Calculated properties

formula & space group & system & method & remark & result \\
\hline
Re3WC4 & P-6m2, #187 & - & r²SCAN & - & average volume per atom 10.1 Å3/atom \\
CdLi2Ge & F-43m, #216 & - & HSEsol & - & average volume per atom 16.2 Å3/atom \\
Mn2NbC2 & P-3, #147 & - & GGA-PBEsol & - & bulk modulus B 256 GPa \\
NaCoH4 & P4/mmm & - & r²SCAN & the crystal is unstable & mean reaction energy for full H2 release 0.06 eV per molecule \\
ordered In0.5Al1.5O3 & C2/c, #15 & - & r²SCAN & - & average volume per atom 10.5 Å3/atom \\
ZrLa2O5 & R-3m, #166 & - & r²SCAN & - & average volume per atom 13.9 Å3/atom \\
In2YN3 & P6_3mc, #186 & - & r²SCAN & - & density ρ 6.47 g/cm³; energy above the convex hull of competing phases 59 meV/atom; atomisation energy per atom 4.54 eV per atom; density of states at the Fermi energy 0.13 per eV per atom \\
Al3O5H & Cc, #9 & - & HSE & - & calculated min. direct gap 6.03 eV \\
HoOBr & Pmmn & - & r2SCAN+rVV10 & 4f levels left out & calculated band gap E_g of an isolated single layer 5.04 eV \\
TiNi2SiO6 & P6_322, #182 & - & r2SCAN+U & - & density ρ 4.87 g/cm³; energy above the convex hull of competing phases 179 meV/atom \\
CuCd4O4H3Cl4 & P3m1, #156 & - & r²SCAN & - & ion-clamped dielectric constant (r²SCAN) 4.00 \\
Mo2ZrO7 & C2/c, #15 & - & r2SCAN+rVV10 & the magnetic order is undecided & maximum local moment m_max 0.27 μ_B; μ_0M_s 0.00 T; absolute value of the spin polarization at E_F 0.00 %; lowest energy among non-FM spin configurations, referenced to FM -3 meV per magnetic atom \\
Al3Co4Mn & Pmmm, #47 & - & r²SCAN & - & bulk modulus B 172 GPa \\
Zr2IrSn & Pnma & - & r²SCAN & - & average volume per atom 22.0 Å3/atom \\
RuNiSbO6 & Cmmm, #65 & - & r2SCAN+U & - & maximum local moment m_max 1.65 μ_B; μ_0M_s 0.00 T; lowest energy among non-FM spin configurations, referenced to FM -107 meV per magnetic atom \\
V2PO4F & I4_1/amd, #141 & - & r2SCAN+U & - & average volume per atom 11.9 Å3/atom \\
WY2BaTe6 & P6_3/m, #176 & - & r²SCAN & - & average volume per atom 37.8 Å3/atom \\
Cr3MgRb3CsCl12 & R-3, #148 & - & r2SCAN+rVV10 & - & magnetization M 0.60 Bohr magnetons per atom \\
Pd2Ni & Immm, #71 & j: 0.2, double counting: fixed, bands: pbesol, kelvin: 600 & PBEsol+DMFT at 600 K with J = 0.2 eV and a fixed double counting, paramagnetic & - & calculated paramagnetic-phase band gap from dynamical mean-field theory 0.0 eV; m*/m_band (DMFT) 2.00; DMFT Sommerfeld coefficient per mole of formula units 32.6 mJ/(mol K²); largest long-lived local moment of the paramagnet along a single axis from dynamical mean-field theory 0.60 μ_B; maximum DMFT instantaneous local moment √⟨m_z²⟩ 1.03 μ_B \\
MnSrN2 & P2_1, #4 & - & r²SCAN & - & average volume per atom 14.0 Å3/atom \\
Nb2Zn2Se5 & P3, #143 & - & r2SCAN+rVV10 & - & average volume per atom 21.7 Å3/atom \\
Ba2LaBiNi2Ru2O12 & R-3 & - & r²SCAN & - & maximum local moment m_max 1.69 μ_B; μ_0M_s 0.28 T; lowest energy among non-FM spin configurations, referenced to FM -37 meV per magnetic atom \\
Ni2Cu & P-3m1 & - & r²SCAN & - & average volume per atom 10.8 Å3/atom \\
MoAu4O4 & P2/c, #13 & - & r²SCAN & - & density ρ 11.73 g/cm³; energy above the convex hull of competing phases 83 meV/atom; atomisation energy per atom 4.27 eV per atom; density of states at the Fermi energy 0.19 per eV per atom \\